When the reaction 1/2 F2(g) → F(surface) on initially clean RuAl(110) after adsorption of 23.9 F atoms per nm² (surface area of 1.00 nm² per cell) is calculated with RPBE//r2SCAN+rVV10 (remark: r2SCAN+rVV10 missed its lab check; a rebuilt layer, which a real surface needn't reach; r2SCAN+rVV10's magnetism here may be an artefact), the coverage-averaged reaction energy, 0 → this coverage is -3.66 eV and the mean differential reaction energy over the coverage step from 16.0 per nm² to this coverage is -3.52 eV. When an N vacancy near the interface of SiO2 on Si3N4 (within a-Si3N4, 5.8 Å beyond interface 1, first shell of 3 Si) is calculated with HSE06 (remark: one site in one model), the M_tot (spin) for charge state -3 is 0.00 μB and the shortest Si-Si distance across the vacancy in charge state -3 is 2.37 Å. We ran transition-state theory on ωB97M-V//PBE0-D3(BJ) on the gas-phase reaction HfBr4 + NH3 → HfBr3(NH2) + HBr (remark: not checked against measurements; the barrier from the reactants' complex may be much higher) and found that its log10(k′/s⁻¹), with k′ the pseudo-first-order rate constant at 100 Pa co-reactant and 200 °C is -5.0, its log10(k′/s⁻¹), with k′ the pseudo-first-order rate constant at 100 Pa co-reactant and 300 °C is -3.5 and its log10(k′/s⁻¹), with k′ the pseudo-first-order rate constant at 100 Pa co-reactant and 400 °C is -2.5. We ran RPBE//rev-vdW-DF2 on Al–I bond cleavage in Al(CH3CH(CH2)CH3)I* to give Al(CH3CH(CH2)CH3)* and I* on Al-terminated Al3Ta(110) (remark: this method puts whole depositions too far uphill) and found that its ΔE_rxn (species adsorbed separately) is 0.21 eV.